Calculated properties

* gaseous YH3, name: yttrium trihydride: PBE0-D3(BJ)//ωB97X-D3(BJ) (remark: not checked against measurements) vertical ionization potential 9.22 eV, adiabatic ionization energy (rearranged cation) 7.31 eV, electron affinity at the fixed neutral geometry 0.69 eV, electron affinity E(optimized neutral) − E(optimized anion) 0.90 eV, VDE of the anion 1.01 eV
* gaseous B(SMe)3, name: tris(methanethiolato)borane: r²SCAN-D4//ωB97X-D3(BJ) (remark: not checked against measurements) vertical ionization potential 8.40 eV, AIE 8.29 eV
* gaseous InEtCl2, name: dichloro(ethyl)indium: PBE0-D3(BJ)//ωB97X-D3(BJ) (remark: not checked against measurements) vertical ionization potential 9.98 eV, AIE 9.18 eV, electron affinity at the fixed neutral geometry 0.27 eV, electron affinity E(optimized neutral) − E(optimized anion) 1.62 eV, VDE of the anion 2.56 eV
* gaseous CuI2, name: copper diiodide: PBE0-D3(BJ)//ωB97X-D3(BJ) (remark: the double hybrid and the other functionals disagree; includes a large, rough spin-orbit shift) vertical ionization potential 8.96 eV
* gaseous NtBu, name: tert-butylnitrene: B2GP-PLYP-D3(BJ)//ωB97X-D3(BJ) (remark: not checked against measurements) vertical ionization potential 10.14 eV, adiabatic ionization energy (rearranged cation) 6.01 eV, electron affinity at the fixed neutral geometry 0.06 eV, VDE of the anion 0.31 eV
* gaseous PH2(iPr), name: isopropylphosphine: ωB97M-V//ωB97X-D3(BJ) vertical ionization potential 9.34 eV
* gaseous SbOBr3, name: tribromooxoantimony: r²SCAN-D4//ωB97X-D3(BJ) (remark: not checked against measurements) vertical ionization potential 10.26 eV, AIE 9.73 eV, electron affinity at the fixed neutral geometry 2.22 eV, electron affinity E(optimized neutral) − E(optimized anion) 3.36 eV, VDE of the anion 3.95 eV
* gaseous iPrOH, name: isopropanol: B2GP-PLYP-D3(BJ)//ωB97X-D3(BJ) vertical ionization potential 10.53 eV, AIE 9.87 eV
* gaseous Mn(allyl)2, name: bis(allyl)manganese: ωB97M-V//ωB97X-D3(BJ) (remark: not checked against measurements; a ground state's spin is unsure) vertical ionization potential 6.34 eV, adiabatic ionization energy (rearranged cation) 5.96 eV, electron affinity E(optimized neutral) − E(optimized anion) 0.64 eV, VDE of the anion 0.94 eV
* gaseous InMeCl, name: chloro(methyl)indium: ωB97M-V//ωB97X-D3(BJ) (remark: not checked against measurements) vertical ionization potential 7.97 eV, AIE 6.92 eV, electron affinity at the fixed neutral geometry 1.67 eV, electron affinity E(optimized neutral) − E(optimized anion) 2.11 eV, VDE of the anion 2.37 eV
* gaseous NFCl, name: chlorofluoronitrogen: ωB97M-V//ωB97X-D3(BJ) (remark: not checked against measurements) vertical ionization potential 10.96 eV, AIE 10.65 eV, electron affinity at the fixed neutral geometry 1.15 eV
* gaseous α-terpinene, name: 1-isopropyl-4-methyl-1,3-cyclohexadiene: r²SCAN-D4//ωB97X-D3(BJ) (remark: this method's mean absolute error is over its lab check's limit) vertical ionization potential 7.31 eV